Simulation summary

triclinic V₂NbO₆ (space group P1) | r²SCAN+U | average frequency weighted by the Nb partial VDOS 253 cm-1 | average frequency weighted by the V partial VDOS 310 cm-1 | average frequency weighted by the O partial VDOS 448 cm-1
wurtzite-stannite Cu2HgGeS4 (space group Pmn21) | DFT (r2SCAN) | average frequency weighted by the Cu partial VDOS 114 cm-1 | average frequency weighted by the Hg partial VDOS 57 cm-1 | average frequency weighted by the Ge partial VDOS 201 cm-1 | average frequency weighted by the S partial VDOS 264 cm-1
Ag(XeF2)2(PF6) (space group I4/mcm) | r²SCAN+rVV10 | average frequency weighted by the Ag partial VDOS 91 cm-1 | average frequency weighted by the P partial VDOS 611 cm-1 | average frequency weighted by the Xe partial VDOS 112 cm-1 | average frequency weighted by the F partial VDOS 318 cm-1
D019 WIr3 (space group P63/mmc) | DFT (r2SCAN) | average frequency weighted by the W partial VDOS 156 cm-1 | average frequency weighted by the Ir partial VDOS 153 cm-1
trigonal Y₆BaSi₃B₆O₂₄F₂ (space group P3m1) | DFT (r2SCAN) | average frequency weighted by the Ba partial VDOS 99 cm-1 | average frequency weighted by the Y partial VDOS 193 cm-1 | average frequency weighted by the Si partial VDOS 588 cm-1 | average frequency weighted by the B partial VDOS 832 cm-1 | average frequency weighted by the O partial VDOS 531 cm-1 | average frequency weighted by the F partial VDOS 264 cm-1
trigonal Ru₂ZnO₆ (space group P321) | DFT (r2SCAN) | mean phonon frequency 376 cm-1 | θD (from mean phonon frequency) 722 K | max. phononic bandgap width 0 cm-1 | ZPVE 70.0 meV per atom | specific heat capacity at constant volume cV (T = 298 K) 0.464 J/g·K
Mg3NiO4 (space group Pm-3m) | r²SCAN+U | average frequency weighted by the Mg partial VDOS 348 cm-1 | average frequency weighted by the Ni partial VDOS 232 cm-1 | average frequency weighted by the O partial VDOS 443 cm-1
monoclinic Cd₅HgO₆ (space group C2/m) | DFT (r2SCAN) | average frequency weighted by the Hg partial VDOS 88 cm-1 | average frequency weighted by the Cd partial VDOS 128 cm-1 | average frequency weighted by the O partial VDOS 308 cm-1
AgF3 (space group Pnma) | DFT (r2SCAN) | average frequency weighted by the Ag partial VDOS 207 cm-1 | average frequency weighted by the F partial VDOS 251 cm-1
monoclinic Ba₆Te₃Se₂S (space group C2/m) | r²SCAN+rVV10 | average frequency weighted by the Ba partial VDOS 84 cm-1 | average frequency weighted by the Te partial VDOS 87 cm-1 | average frequency weighted by the Se partial VDOS 106 cm-1 | average frequency weighted by the S partial VDOS 156 cm-1
CsCl-type CdYb | DFT (r2SCAN) | average frequency weighted by the Yb partial VDOS 75 cm-1 | average frequency weighted by the Cd partial VDOS 79 cm-1
triclinic BiAgP₂S₆ (space group P-1) | r²SCAN+rVV10 | average frequency weighted by the Ag partial VDOS 65 cm-1 | average frequency weighted by the Bi partial VDOS 66 cm-1 | average frequency weighted by the P partial VDOS 404 cm-1 | average frequency weighted by the S partial VDOS 241 cm-1
orthorhombic MgLiN | DFT (r2SCAN) | average frequency weighted by the Li partial VDOS 431 cm-1 | average frequency weighted by the Mg partial VDOS 336 cm-1 | average frequency weighted by the N partial VDOS 451 cm-1
La2AlVO6 (space group P21/c) | r²SCAN+U | average frequency weighted by the La partial VDOS 130 cm-1 | average frequency weighted by the Al partial VDOS 418 cm-1 | average frequency weighted by the V partial VDOS 322 cm-1 | average frequency weighted by the O partial VDOS 415 cm-1
rhombohedral InYTeSe (space group R3m) | r²SCAN+rVV10 | average frequency weighted by the Y partial VDOS 132 cm-1 | average frequency weighted by the In partial VDOS 55 cm-1 | average frequency weighted by the Te partial VDOS 94 cm-1 | average frequency weighted by the Se partial VDOS 123 cm-1
monoclinic Ag₂LaO₄ (space group C2/c) | DFT (r2SCAN) | average frequency weighted by the Ag partial VDOS 173 cm-1 | average frequency weighted by the La partial VDOS 127 cm-1 | average frequency weighted by the O partial VDOS 379 cm-1